{"compound": "OH-covered a-SiO2 with 4.1 OH nm⁻²", "system": "reaction O-H* + O-Mn(iPr-amd)* → (O)2Mn* + HiPr-amd (later ligand exchange; following O-H* + Mn(iPr-amd)2 → O-Mn(iPr-amd)* + HiPr-amd; the grafted Mn is bonded to one O and one OH of the surface; iPr-amd = N,N'-diisopropylacetamidinato), 1.45 nm² supercell", "method": "rev-vdW-DF2//r2SCAN+rVV10", "remark": "r2SCAN+rVV10 missed its lab check on barriers; a second program differs on some of this step's energies; one patch of a glass that a learned potential made", "activation energy barrier (E_a) [eV]": 0.11, "reverse activation energy from the adsorbed products [eV]": 0.52, "effective energy barrier including the desorption step (largest climb from any state to any later state) [eV]": 1.67}
{"compound": "InP(110) + 12.2 Br/nm² (adsorbed on the bare surface)", "system": "1.47 nm² supercell", "method": "HSE06//r2SCAN+rVV10", "remark": "a rebuilt layer, which a real surface needn't reach; r2SCAN+rVV10 missed its lab check on level shifts", "E_v of the slab's upper half relative to E_vac [eV]": -6.61, "conduction band edge of the slab's upper half on the absolute (vacuum) scale [eV]": -4.88}
{"compound": "Ta replacing Al at the (112)[1-10] STGB in θ-CuAl2", "system": "solute on the Al site 2.8 Å away from the interface plane, boundary area of 0.83 nm² per solute atom", "method": "r2SCAN meta-GGA", "remark": "not checked against measurements", "E_seg relative to a substitutional site in bulk CuAl2 (negative if bound) [eV]": -0.34}
{"compound": "tetragonal GeO2", "system": "Rh_Ge, charge -1, atom: O with 2 Ge at 1.84 to 1.85 Å and 1 Rh at 1.99 Å, 2.0 Å from the defect", "method": "r2SCAN ΔSCF", "remark": "such values missed their lab check", "O 1s core-level shift relative to the perfect crystal [eV]": -0.78, "initial-state term of ΔE_B(O 1s) (defective minus perfect crystal) [eV]": -0.67, "final-state contribution to the O 1s core-level shift relative to the perfect crystal [eV]": -0.11}
{"compound": "a-In-Zn-O (cation ratio In:Zn = 1:5)", "system": "O atom (bonded to 1 In and 3 Zn at 1.96 to 2.16 Å), defect-free, melt-quenched sample 3", "method": "r2SCAN with semicore states", "remark": "such values missed their lab check; a learned potential made the glass", "electric quadrupole coupling constant C_Q of the O-17 nucleus [MHz]": -2.31}
{"compound": "aqueous conversion of [Co(C7H4O3)(H2O)4] (octahedral, quartet, ligand bound by 1 carboxyl O and 1 phenolic O) to [Co(C7H4O3)(H2O)5] (octahedral, quartet, ligand bound by 1 carboxyl O)", "system": "balanced by liquid water; ligand, in any protonation state: salicylate", "method": "LC-ωPBE-D3(BJ)/SMD//B3LYP-D4 with no outer waters", "remark": "not checked against measurements", "ΔG° at 25 °C [kJ/mol]": 38.6}
{"compound": "amorphous Ga-Zn oxide (Ga:Zn = 2:1)", "system": "Ga atom (bonded to 5 O at 1.84 to 2.04 Å), defect-free, quenched sample 8", "method": "LAK on r2SCAN geometries", "remark": "such values missed their lab check; a learned potential made the glass; the sign means little, as η is near 1", "C_Q(⁷¹Ga) [MHz]": 11.5}
{"compound": "the reaction AlH3* → AlH2* + H* on Al-terminated D023-ZrAl3(110)", "method": "harmonic transition-state theory on rev-vdW-DF2", "remark": "this method missed its lab check on barriers", "lg(k_fwd/s⁻¹) at 200 °C": 10.1, "lg(k_fwd/s⁻¹) at 300 °C": 10.8, "lg(k_fwd/s⁻¹) at 400 °C": 11.2, "log10(k_rev/s⁻¹) at 300 °C, per site at unit coverages": 11.6, "log10 of the reaction probability per incident gas molecule at 300 °C": 0.0}
{"compound": "(0001)-oriented AlN with three-quarters of a monolayer of fluorine atoms, referenced to the topmost aluminum layer", "system": "C atom (bonded to 2 H, O and C) of intact adsorbed EtOH, coverage 1.00 × 10¹⁴ cm⁻²", "method": "r2SCAN ΔSCF on r2SCAN+rVV10 geometries", "remark": "its lab check passed, but had no case like this; the slab has an unscreened polarization field; the slab's own field lowers the top's lines by roughly 0.55 eV against the substrate's; a bond of the surface opens", "binding energy E_b of the carbon 1s level with respect to the vacuum level of the surface without adsorbates (calibrated to one measured line) [eV]": 292.63}
{"compound": "bare TiN(111), ending in Ti", "system": "Ru atom (bonded to 3 Ti of the surface) of reacted RuO4 (split into Ru (on Ti) and 4 × O (on Ti)), coverage 1.08 × 10¹⁴ cm⁻²", "method": "PBEsol ΔSCF on r2SCAN+rVV10 geometries", "remark": "not checked against measurements; other products may be lower; less sure for a transition metal in a compound", "work-function-corrected Ru 3d5/2 binding energy shift vs. Ru with 4 bonded O neighbours in RuO4 vapour (Φ of the adsorbate-free surface added) [eV]": -11.35}
{"compound": "grain-boundary diffusion of H along the (11-23)[1-100] symmetric tilt boundary of hcp Ru", "method": "r2SCAN meta-GGA", "remark": "this method missed its lab check", "segregation energy from the Ru lattice interior, most stable bulk site as reference (negative = stable segregation) [eV]": -0.20}
{"compound": "hydroxylated monoclinic ZrO2(001), with 7.5 bridging OH per nm², after replacing 7.5 OH per nm² by Cl", "system": "removal of one surface atom as ZrCl4(g), 1.07 nm² cell", "method": "r2SCAN+rVV10", "remark": "not checked against measurements; an upper bound", "removal energy of the most easily removed site found, with surface species providing any ligands [eV]": 3.29}
{"compound": "amorphous phase of In-Ga-Zn-O with 1:3:6 cation stoichiometry", "system": "Ga atom (with a share of the trapped electrons; neighbours O at 1.85, 1.95, 1.95 and 2.12 Å; nearest metal In at 2.74 Å; 1.94 Å from the defect) at an O vacancy with one H 2.4 Å away (charge -1; as H on metal; the missing O was bonded to 2 In, 1 Ga and 1 Zn; the metals nearest to the vacant site are In at 1.7 Å, Ga at 1.9 Å, Zn at 2.3 Å, In at 2.6 Å and Zn at 3.4 Å)", "method": "LAK ΔSCF on r2SCAN geometries", "remark": "not checked against measurements; a learned potential made the glass; it may ionize in a larger cell; metals trap two of the electrons, and in HSE06 such forms are almost never as stable as charge +1; without the cell's charged background, about 0.2 eV higher per unit of positive charge", "core-electron binding energy shift ΔCEBE of Ga 2p from the Ga mean in the defect-free film [eV]": -0.89}
{"compound": "4H-SiC", "space_group": "P6_3mc, No. 186", "system": "Fe_Si, Si(h) site, total magnetization 4 μ_B (q = 0) and 5 μ_B (q = -1)", "method": "HSE06 + one-dimensional multiphonon theory", "remark": "from an extrapolated curve; other routes probably dominate; such values missed their lab check badly, and real capture can be far faster", "direct MPE hole capture cross section at 300 K (initial charge -1) [cm²]": 2e-15, "direct MPE hole capture cross section at 150 K (initial charge -1) [cm²]": 3.2e-15, "direct MPE hole capture cross section at 450 K (initial charge -1) [cm²]": 2e-15, "C_p (300 K, direct multiphonon capture, defect charge q = -1 before capture) [cm³/s]": 1.8e-08, "apparent activation energy E_σ for hole capture at charge -1, from the cross-section near 300 K [eV]": -0.01}
{"compound": "hydroxyl-covered monoclinic HfO2(-111) with OH densities of 2.3 nm⁻² (terminal) and 2.3 nm⁻² (bridging)", "system": "Zr atom (in C7H12NOZr; bonded to O, N and 5 C, and to 2 O of the surface) of the adsorbed product of the step O-Zr(C5H5)(NMe2)2* + H2O → O-Zr(C5H5)(NMe2)(OH)* + HNMe2 (earlier: ZrCp(NMe2)3 binds at O-H and loses NMe2 as HNMe2), coverage 0.76 × 10¹⁴ cm⁻²", "method": "PBEsol ΔSCF on r2SCAN+rVV10 geometries", "remark": "its lab check passed, but had no case like this; its calibration, in a metal, may not carry over; the product may have lower forms; less sure for a transition metal in a compound", "binding energy E_b of the zirconium 3d5/2 level with respect to the vacuum level of the surface without adsorbates (calibrated to one measured line) [eV]": 186.05}
{"compound": "ZrSiO4", "space_group": "I41/amd", "system": "P on Si's site next to a vacancy of Si, charge 0, spin 1/2, about Cs symmetry, nucleus: Zr with 8 O at 2.11 to 2.26 Å, 2.15 Å from the atom with the most spin", "method": "DD-PBE0 on HSE06 geometries", "C_Q(⁹¹Zr) [MHz]": -22.5, "N↑ − N↓ in the atom's Voronoi cell [electrons]": -0.018}
{"compound": "amorphous phase of In-Ga-Zn-O with 3:2:1 cation stoichiometry", "system": "Ga atom (bonded to 4 O; 3.23 Å from the defect) at interstitial H (charge -1; as H on metal; nearest metals Ga at 1.6 Å, Zn at 1.8 Å, Ga at 2.9 Å, Ga at 3.2 Å and In at 3.4 Å)", "method": "LAK on r2SCAN geometries", "remark": "such values missed their lab check; a learned potential made the glass; usually not the lowest form at this charge", "C_Q(⁷¹Ga) [MHz]": -21.3}
{"compound": "rock-salt PbSe", "system": "Pd_i, each chemical potential set to the energy per atom of the pure element", "method": "r2SCAN+rVV10 with HSE06 band edges", "remark": "a lower state may be missing; not checked against measurements", "formation energy with the Fermi level at midgap [eV]": 0.82, "most stable charge state with the Fermi level at midgap [e]": 0.00}
{"compound": "the aqueous cleavage of the Ge-Si bond of Ge(SiH3)(OH)F-SiH3 (a cluster model of SiGe) by HF2⁻", "system": "3 further explicit waters, etchant at 1 mol/L, associative path", "method": "r2SCAN-D4/SMD//B3LYP-D4", "remark": "this method missed its lab check; ωB97M-V's barriers for Ge and SiGe are far above those from measured etch rates", "ΔG‡(25 °C, largest rise from reactants or any earlier minimum) [kJ/mol]": 129.7, "per-bond log10 TST rate (rate in s⁻¹) for 1 M etchant at T = 25 °C": -9.9}
{"compound": "bare Ir(111) surface", "system": "surface Ir atom (bonded to 9 Ir, and to Cl of the adsorbate; level with the adsorbate-free surface's top heavy atom; one of 3 alike) beside the adsorbed product of the step TiCl4 → TiCl3* + Cl*, coverage 0.98 × 10¹⁴ cm⁻²", "method": "r2SCAN+rVV10", "remark": "the product may have lower forms", "shortest Ir-Ir bond distance [Å]": 2.63, "maximum bond distance r_max(Ir–Ir) [Å]": 2.80, "substrate–adsorbate bond distance d(Ir–Cl) [Å]": 2.52}
{"compound": "the gas-phase protolysis AlH(CH3)2 + (CH3)2NNH2 → AlH(CH3N(CH3)NH)(CH3) + CH4", "method": "transition-state theory with Eckart tunneling on ωB97M-V//ωB97X-D3(BJ)", "remark": "this method missed its lab check on rates", "log10 per-collision reaction probability (HPL, 100 °C)": -7.9, "log10 per-collision reaction probability (HPL, 200 °C)": -7.6, "log10 per-collision reaction probability (HPL, 300 °C)": -7.4, "log10 per-collision reaction probability (HPL, 400 °C)": -7.2}
{"compound": "gas-phase ion-pair formation e⁻ + Ti(OMe)4(OMe2) → Ti(OMe)4⁻ + Me2O⁺ + e⁻", "method": "PBE0-D3(BJ)//ωB97X-D3(BJ)", "remark": "not checked against measurements", "thermochemical threshold at 0 K [eV]": 9.56}
{"compound": "ZrCl4 on unpassivated, bare Cu(110)", "system": "not dissociated, surface concentration 0.93E14 cm-2", "method": "r2SCAN+rVV10", "closest bonding distance of adsorbate Zr to surface Cu [Å]": 2.76, "closest bonding distance of adsorbate Cl to surface Cu [Å]": 2.31, "largest adsorption-induced change in Zr-Cl bond length [Å]": 0.181}
{"compound": "the reaction BH3* → BH2* + H* on Rh(211) precovered with 1.7 acac per nm²", "system": "1.78 nm² cell, acac: acetylacetonate", "method": "RPBE//rev-vdW-DF2", "E_TS − E_IS, with the adsorbed reactant as initial state [eV]": 0.21}